Simulation summary

Sc2AsSe(10-14) slab (R-3m, rhombohedral)
functional: r2SCAN
surface energy per unit area: 0.63 J/m²

NaCl-type gallium monotelluride(1 1 0) slab
functional: r2SCAN+rVV10
surface energy per unit area: 0.46 J/m²

LiAuS (Fddd)
functional: r2SCAN+rVV10
crystallographic density Dx: 7.01 g/cm3
energy relative to competing phases: -2 meV atom⁻¹
E_coh: 3.63 eV/atom

Cs2MnF5 (P4/mmm, tetragonal), neutral manganese vacancy, Mn-rich
functional: r2SCAN+U
energy of formation: 8.40 eV

Ta3C (R-3m, rhombohedral), dilute Ge solute
functional: r2SCAN
heat of solution of germanium on the carbon sublattice: 2.96 eV
solution energy of Ge on the C site at saturation: 4.27 eV
relaxation volume of Ge on the C site: 13.0 Å³

pyrochlore yttrium dititanate
functional: a search for surface states (r2SCAN)
calculated surface band gap: 3.14 eV

Y4Pt3Si (Pmm2, orthorhombic)
functional: r2SCAN
mean atomic volume: 22.3 Å3/atom

CdSnBi2 (I-42d)
functional: r2SCAN
crystallographic density Dx: 7.04 g/cm3
energy relative to competing phases: 44 meV atom⁻¹
E_coh: 2.18 eV/atom
Fermi-level density of states: 0.04 per eV per atom

lithium hexafluorohafnate (Li2HfF6) (P-31m, trigonal)
functional: r2SCAN
formation enthalpy: -3.71 eV/atom

Sc4SbTe3 (P6_3/mmc, hexagonal)
functional: r2SCAN
formation enthalpy: -1.31 eV/atom

ordered GeTe0.5Se0.5 (R-3m, rhombohedral)
functional: r2SCAN+rVV10
crystallographic density Dx: 6.08 g/cm3
energy relative to competing phases: 74 meV atom⁻¹
E_coh: 3.41 eV/atom

Cs2CeO3 (Cmc2_1, orthorhombic)
functional: r2SCAN
mean atomic volume: 24.1 Å3/atom